Calculated properties

crystal; symmetry; case; method; nucleus-to-nucleus film thickness excluding hydrogen atoms [Å]; minimum interatomic distance excluding H atoms [Å]
SiGe; Pmma; (100) surface, 7.9 Å film, hydrogen-capped; GGA-PBEsol; 5.889; 2.345
diamond-cubic Ge; Fd-3m; (001) surface, 10.0 Å film, hydrogen-capped; GGA-PBEsol; 8.427; 2.442